At the r2SCAN, with independent particles level, Sc15Ru20In4Ga (I4/m) (gap: HSE06) shows an absorber thickness for OD = 3 at λ = 193 nm of 46 nm, an optical constant n of the film at a wavelength of 193 nm of 1.26 and a 193 nm k value of the film of 2.42. At the r2SCAN, with independent particles level, CuY3H4 (P4/mmm) (gap: HSE06) shows an absorber thickness for OD = 3 at λ = 193 nm of 77 nm, an optical constant n of the film at a wavelength of 193 nm of 1.40 and a 193 nm k value of the film of 1.43. According to r2SCAN+rVV10, with independent particles, W2TaHg3S6 (Amm2) (gap: HSE06) has an absorber thickness for OD = 3 at λ = 193 nm of 54 nm, an optical constant n of the film at a wavelength of 193 nm of 2.04 and a 193 nm k value of the film of 1.94. According to r2SCAN with the gap of HSE06, with independent particles, Ir5Rh3Sb8Se6S2 (R3) (gap: HSE06) has an absorber thickness for OD = 3 at λ = 193 nm of 45 nm, an optical constant n of the film at a wavelength of 193 nm of 1.65 and a 193 nm k value of the film of 2.39. According to r2SCAN, with independent particles, Rh3Bi3O11 (Pn-3) (gap: HSE06) has an absorber thickness for OD = 3 at λ = 193 nm of 58 nm, an optical constant n of the film at a wavelength of 193 nm of 2.01 and a 193 nm k value of the film of 1.81. At the r2SCAN with the gap of HSE06, with independent particles level, Au2PtSc3Si2Sb (Imm2) (gap: HSE06) shows an absorber thickness for OD = 3 at λ = 193 nm of 54 nm, an optical constant n of the film at a wavelength of 193 nm of 1.82 and a 193 nm k value of the film of 1.97. At the r2SCAN with the gap of HSE06, with independent particles level, Sn2ZnCl6 (P1) (gap: HSE06) shows an absorber thickness for OD = 3 at λ = 193 nm of 85 nm, an optical constant n of the film at a wavelength of 193 nm of 1.98 and a 193 nm k value of the film of 1.25. At the PBEsol, with independent particles level, LaAsO (Cmcm) (gap: HSE06) shows an absorber thickness for OD = 3 at λ = 193 nm of 57 nm, an optical constant n of the film at a wavelength of 193 nm of 1.79 and a 193 nm k value of the film of 1.87.